Calculated properties

Calculations on substitutional Ga on the Ti site in amorphous TiSi (mean over sites) with PBEsol on r2SCAN geometries (remark: not checked against measurements; a learned potential made the glass; some hops differ from the host atom's; only 2 sites gave a value; sites were chosen for an easy hop of the host's atom) yield a binding energy to a neighbouring Ti vacancy (positive if they attract) of -0.36 eV.
Calculations on Ge on Ti's site in amorphous Ti42Si8N50 (mean over sites) with DFT (r2SCAN) (remark: not checked against measurements; a learned potential made the glass; some hops don't start from their lowest state; sites were chosen for an easy hop of the host's atom) yield a binding energy to a neighbouring Ti vacancy (positive if they attract) of 0.34 eV.
Calculations on Be on Ti's site in amorphous Ti47N33O20 (mean over sites) with RPBE on r2SCAN geometries (remark: not checked against measurements; a learned potential made the glass; some hops differ from the host atom's; only 2 sites gave a value; sites were chosen for an easy hop of the host's atom) yield a binding energy to a neighbouring Ti vacancy (positive if they attract) of 0.13 eV and an activation energy of the vacancy hop relative to Ti's own (barrier difference less binding) of -0.65 eV.
Calculations on substitutional K on the Ti site in amorphous Ti42Si8N50 (mean over sites) with DFT (r2SCAN) (remark: not checked against measurements; a learned potential made the glass; some hops differ from the host atom's; only 1 site gave a value; sites were chosen for an easy hop of the host's atom) yield a binding energy to a neighbouring Ti vacancy (positive if they attract) of 0.26 eV.
Calculations on Zr on Ti's site in amorphous Ti38B25N37 (mean over sites) with RPBE on r2SCAN geometries (remark: not checked against measurements; a learned potential made the glass; sites were chosen for an easy hop of the host's atom) yield a binding energy to a neighbouring Ti vacancy (positive if they attract) of 0.30 eV, a barrier to hop into a neighbouring Ti vacancy of 0.92 eV and an activation energy of the vacancy hop relative to Ti's own (barrier difference less binding) of -0.54 eV.